Formula; Symmetry; System; Functional; Result
HfTi5N6; No. 12; +0.8% biaxial strain in the (010) plane; DFT (LDA); "unit cell dimension a 9.997 Å; b lattice parameter 2.984 Å; unit-cell edge length c 8.535 Å; D_calc 7.238 g cm⁻³; average nearest-neighbor distance 2.088 Å; minimum first-shell coordination distance d_min of Hf 2.163 Å"
MnCo3PtNi3; P-4m2; -; DFT-PBEsol; formation enthalpy 0.01 eV per atom
cubic barium titanate; -; -3% biaxial strain in the (110) plane; rigid-ion Morse (force field); "total energy per atom referenced to zero strain 26.72 meV per atom; ⟨σ_∥⟩ (tension positive) -11.63 GPa"
Pt2PdNiGe4; No. 6; -; rSCAN; DOS near E_F (about ±0.2 eV) 0.287 states/eV per atom